{"formula": "lanthanum lutetium oxide (LaLuO3)", "sg": "R-3", "case": "electrons as charge carriers", "xc": "r2SCAN + SOC", "Seebeck coefficient at 300 K (doping 1e+18 per cm³) [μV/K]": -445, "Seebeck coefficient at 300 K (doping 1e+19 per cm³) [μV/K]": -252, "Seebeck coefficient at 300 K (doping 1e+20 per cm³) [μV/K]": -98, "Seebeck coefficient at 300 K (doping 1e+21 per cm³) [μV/K]": -74}